Simulation summary

HSE06 run on half-Heusler NaCdAs (remark: doubtful: the gap is so narrow that the bands may be inverted) finished: hole eff. mass (directional harmonic avg.) = 0.055 mₑ
LDA run on Zr5VC6 (space group P-3m1, no. 164) finished: electronic density of states near the Fermi level (within about 0.4 eV) = 0.283 states/eV per atom